Simulation summary

## melt-quenched amorphous InGaZnO4 (quench rate 3 K/ps), In atom (neighbours O at 2.09, 2.19, 2.20 and 2.34 Å; H at 2.02 Å; nearest metal Ga at 3.07 Å; 2.02 Å from the defect) with the most spin in its sphere at an O vacancy with one H 4.1 Å away (charge 0; as H on metal; the missing O was bonded to 1 In, 1 Ga and 1 Zn; the metals nearest to the vacant site are In at 2.2 Å, Zn at 2.3 Å, In at 2.5 Å, Zn at 2.5 Å and Zn at 3.2 Å)
r2SCAN meta-GGA results
remark: not checked against measurements; a learned potential made the glass; the structure isn't a minimum in HSE06; it may ionize in a larger cell; this method's Ga and In couplings were 30 to 70% too small in two measured radicals; the isotropic part lacks core polarization; this form is never the stable one in HSE06
isotropic ¹¹⁵In hyperfine coupling: 2230 MHz
principal ¹¹⁵In hyperfine value (smallest in size): 2177 MHz
principal ¹¹⁵In hyperfine value (middle in size): 2180 MHz
principal ¹¹⁵In hyperfine value (largest in size): 2333 MHz